Simulation summary

| formula | space group | theory | remark | CBM effective mass [m_0] |
|---|---|---|---|---|
| SnSiSe3 | R-3 | AM05 | - | 0.21 |
| LiGaSe2 (lithium selenogallate) | P-4m2 | hybrid DFT (HSE06) | - | 0.19 |
| Mg2Hg2ZnS5 | Cm | DFT (r2SCAN) | - | 0.20 |
| TiSi5C6 | R3 | LAK | - | 0.72 |
| SrTiF6 | R-3m | PBEsol+U | - | 4.54 |
| LuAlSi2O7 | C2 | TASK | - | 0.53 |
| RbLaO2 | R-3m | DFT (LDA) | - | 0.65 |
| Ba3ZnO4 | R-3c | r2SCAN+D4 | - | 0.94 |
| IrRh3P4S4 | R3 | DFT (PBEsol) | doubtful | 1.21 |
| Lu2Zr2O7 | C2/m | vdW-DF | - | 0.54 |
| MgCd2ZnS2O2 | Pm | DFT (r2SCAN) | - | 0.20 |
| Zr2S3Se | Pm | rVV10 | - | 0.60 |
| Ba2LuPO6 | Fm-3m | r2SCAN-L | - | 0.43 |
| Na2LaBiSeS3 | Pm | DFT (PBEsol) | doubtful | 0.38 |
| MgCd2F6 | P-31m | rev-vdW-DF2 | - | 0.46 |
| SnZrCl6 | R-3 | DFT (r2SCAN) | - | 0.70 |
| BaZnH2O2At2 | Cm | DFT (PBEsol) | - | 0.27 |
| SrCaZrPbO6 | R3 | DFT (PBEsol) | - | 0.60 |
| CsRbSn2O3 | R-3m | WC | - | 0.30 |
| CsK2AsO4 | I-42m | TASK | - | 0.60 |
| BaPb3SbSe2Br | Immm | DFT (r2SCAN) | doubtful: the gap is so narrow that the bands may be inverted | 0.18 |
| KMgAsCl6 | P312 | DFT (r2SCAN) | - | 1.54 |
| Cu4Hg2SiGeS8 | Pm | vdW-DF3-opt2 | doubtful: the gap is so narrow that the bands may be inverted | 0.07 |
| Be2CdHgSe4 | I-4 | GLLB-SC | - | 0.17 |